First-principles data

## the reaction RuO3(OH)* + H* → RuO3* + H2O* on Ru(10-15)
harmonic transition-state theory on optB88-vdW//rev-vdW-DF2 results
remark: the same calculation in rev-vdW-DF2 missed its lab check on barriers; the saddle is only one stage's, and another may be higher; DFT didn't follow the whole path
log10 of the forward rate constant in s⁻¹ (200 °C, per site at unit coverages): 1.4
log10 of the forward rate constant in s⁻¹ (300 °C, per site at unit coverages): 3.5
log10 of the forward rate constant in s⁻¹ (400 °C, per site at unit coverages): 5.1
log10 of the backward rate constant in s⁻¹ (300 °C, per site at unit coverages): 4.8

## the reaction CHC* + O* → C2* + OH* on Mo(111)
harmonic transition-state theory on rev-vdW-DF2 results
remark: this method missed its lab check on barriers
log10 of the forward rate constant in s⁻¹ (200 °C, per site at unit coverages): 3.8
log10 of the forward rate constant in s⁻¹ (300 °C, per site at unit coverages): 5.4
log10 of the forward rate constant in s⁻¹ (400 °C, per site at unit coverages): 6.5
log10 of the backward rate constant in s⁻¹ (300 °C, per site at unit coverages): 7.9

## the reaction cod* + O* → cyclo[CCH2CH2CHCHCH2CH2CH]* + OH* on Rh(211), cod: 1,5-cyclooctadiene
harmonic transition-state theory on rev-vdW-DF2 results
remark: this method missed its lab check on barriers
log10 of the forward rate constant in s⁻¹ (200 °C, per site at unit coverages): 2.6
log10 of the forward rate constant in s⁻¹ (300 °C, per site at unit coverages): 4.4
log10 of the forward rate constant in s⁻¹ (400 °C, per site at unit coverages): 5.7
log10 of the backward rate constant in s⁻¹ (300 °C, per site at unit coverages): 1.1

## the reaction IrF6* + B* → IrF5* + BF* on Ir(111)
harmonic transition-state theory on r²SCAN+rVV10//rev-vdW-DF2 results
remark: the same calculation in rev-vdW-DF2 missed its lab check on barriers; the saddle is only one stage's, and another may be higher; DFT didn't follow the whole path
log10 of the forward rate constant in s⁻¹ (200 °C, per site at unit coverages): 6.6
log10 of the forward rate constant in s⁻¹ (300 °C, per site at unit coverages): 7.6
log10 of the forward rate constant in s⁻¹ (400 °C, per site at unit coverages): 8.3
log10 of the backward rate constant in s⁻¹ (300 °C, per site at unit coverages): -18.2